Simulation summary

According to r2SCAN+rVV10, erbium substituting for antimony in BiSbTe3 [P2/m] (ordered phase of the alloy) has an erbium Bader net charge at a total defect charge of 0 of 1.75 e.